[GGA-PBEsol] La3HfSb5 in P6_3/mcm, #193, r²SCAN geometry (remark: without dispersion, so weakly bound layers or chains may lie too far apart): average Fermi velocity = 6.82 ×10⁵ m/s
[HSE06 on r2SCAN geometries] amorphous In-Ga-Zn-O (In:Ga:Zn = 2:1:3), O atom (bonded to 1 Ga and 2 Zn; 2.69 Å from the defect) at an O vacancy holding one H (charge -1; as H on metal; the missing O was bonded to 1 In, 1 Ga and 2 Zn; nearest metals In at 1.9 Å, Ga at 1.9 Å, Zn at 2.4 Å, Zn at 2.4 Å and Zn at 3.4 Å) (remark: such values missed their lab check; a learned potential made the glass; it may ionize in a larger cell; metals trap two of the electrons, and in HSE06 such forms are almost never as stable as charge +1): NQCC C_Q for ¹⁷O = -2.16 MHz